Er1 Ge1 Pd1 [#44] by r2SCAN → energy of formation -1.06 eV/atom
CsBaPO4 [P21/m] by r2SCAN → energy of formation -2.83 eV/atom
Ce1 Ge4 Ni2 Sr1 [#38] by r2SCAN → energy of formation -0.66 eV/atom
CoRuSb4 [P2/m] by r2SCAN → energy of formation -0.17 eV/atom
Cr1 K3 Pu2 Se6 [#12] by r2SCAN+rVV10 → energy of formation -1.55 eV/atom
Ba1 Cu1 Se4 Sn2 [#63] by r2SCAN+rVV10 → energy of formation -0.88 eV/atom
H8 N3 O2 P1 [#14] by r2SCAN+rVV10 → energy of formation -0.83 eV/atom
CuSO4 [P-42c] by r2SCAN → energy of formation -1.11 eV/atom; vs experiment: CuSO4 (chalcocyanite, Pnma): formation enthalpy -184.36 kcal/mol, or -1.3324 eV/atom
La5 Pb3 Zn1 [#193] by r2SCAN → energy of formation -0.69 eV/atom
Au4 Ca1 Mg2 [#139] by r2SCAN → energy of formation -0.67 eV/atom
F4 K1 Y1 [#144] by r2SCAN → energy of formation -4.01 eV/atom
spinel CoFe2O4 by r2SCAN+U → energy of formation -1.59 eV/atom; vs experiment: formation enthalpy -1088.7 kJ/mol, or -1.6119 eV/atom (cubic, 298 K)
Zr4Sb2AsP [P-3m1] by r2SCAN → energy of formation -1.21 eV/atom
Br1 Co1 F1 [#12] by r2SCAN+U+rVV10 → energy of formation -1.45 eV/atom
C1 O1 Y2 [#15] by r2SCAN → energy of formation -1.96 eV/atom
RhPdSi2 [Pmc21] by r2SCAN → energy of formation -0.71 eV/atom
Ni6Cu2Ga [P42/mnm] by r2SCAN → energy of formation -0.07 eV/atom
Ni1 O5 Ra1 Y2 [#71] by r2SCAN+U → energy of formation -3.09 eV/atom
Ag1 P1 Se4 [#2] by r2SCAN+rVV10 → energy of formation -0.01 eV/atom
Ca2 Cl1 F1 O1 [#12] by r2SCAN → energy of formation -3.33 eV/atom
Ba3 Fe2 Mn1 O8 [#164] by r2SCAN+U → energy of formation -2.35 eV/atom
Ga4 Ir5 La2 [#69] by r2SCAN → energy of formation -0.75 eV/atom
C20H17O2P [#9] by r2SCAN+rVV10 → energy of formation -0.11 eV/atom
K3PuI6 [P21/c] by r2SCAN+U → energy of formation -1.63 eV/atom